DFT results

We ran r2SCAN+rVV10 on SmDyNBrCl2 (C2/m) and found that its b-axis hole mass m_h,b is 0.74 m_e. When CeThPt6 (P4/mmm) is calculated with r²SCAN, the magnetization M is 0.00 μB per atom. When CsRb2PaS4 (C2/m) is calculated with HSE, the calculated smallest direct gap is 2.93 eV, the calculated band gap including spin-orbit coupling is 2.66 eV and the calculated smallest same-k valence-to-conduction gap with SOC is 2.72 eV. When CaEuBr4 (P2/m) is calculated with r2SCAN+rVV10 shifted to the HSE06 gap, the refractive index along the a axis at 589 nm is 1.73, the n_c(589 nm) is 1.79 and the real part of the refractive index for E ∥ b at 589 nm is 1.81. When Cu3CoCr8Se16 (P-4m2) is calculated with r²SCAN, the heat of formation is -0.71 eV per atom. When Fe2CoPt (I4/mmm) is calculated with r2SCAN + spin-orbit coupling, the magnetic anisotropy constant K is 6.28 MJ/m³, the magnetocrystalline anisotropy (MCA) is 0.67 meV per magnetic atom, the μ₀H_a is 8.3 T, the magnetic hardness parameter is 1.48, the upper bound on (BH)_max is 716 kJ/m³ and the spin-only magnetisation is 1.90 T. We ran r²SCAN on La2RuRh4B4 (Fmmm) and found that its shortest Rh–B distance is 2.14 Å, its shortest Ru–B distance is 2.18 Å and its shortest La–B distance is 3.05 Å. We ran r2SCAN+rVV10 on C16H16N2 (Cc) and found that its heat of formation is 0.00 eV per atom. We ran r²SCAN on Mo2RhPt (Pmm2) and found that its interband ε_2 at 3 eV is 33 and its interband ε_2 at 5 eV is 11. When Ba2SrAg (P2_12_12_1) is calculated with r²SCAN, the heat of formation is -0.14 eV per atom. When C13H17NO3 (Cc) is calculated with r2SCAN+rVV10, the mean net atomic charge of C from Bader analysis is 0.23 e, the mean net atomic charge of H from Bader analysis is 0.11 e, the mean net atomic charge of O from Bader analysis is -1.21 e and the mean net atomic charge of N from Bader analysis is -1.32 e. When Na3SbS4 (I-43m) is calculated with r2SCAN + spin-orbit coupling, the valence-band split-off energy is 0.044 eV, the SOC-induced valence-band spin splitting is 0.00 meV and the conduction-band spin splitting is 0.00 meV.